hexagonal As1 O7 Sb1 Si1 (space group P63) by HSEsol (remark: doubtful: it includes the strain energy of another functional's geometry) → E_mix (ref. SiSb2O7 and SiAs2O7, both P63/m) 16.87 meV per atom